With LDA, we obtain for Sn3Ge4C3 (Cm) (remark: doubtful: the k-mesh, or the interpolation on it, may be too coarse) a density of states within about 0.4 eV of the Fermi energy of 0.213 states/eV per atom.

With vdW-DF-cx, we obtain for Ge4As7N (R3) a density of states within about 0.4 eV of the Fermi energy of 0.394 states/eV per atom.

With rVV10, we obtain for Zr2SnPtSe8 (P3m1) (+2% biaxial strain in the (0001) plane) a density of states within about 0.4 eV of the Fermi energy of 0.209 states/eV per atom, a strain energy of 7.584 meV/atom and an average in-plane stress (tensile positive) of 2.333 GPa.

With r2SCAN+SOC, we obtain for ordered In0.5Ga2.5N2As (P1) a density of states within about 0.4 eV of the Fermi energy of 0.037 states/eV per atom.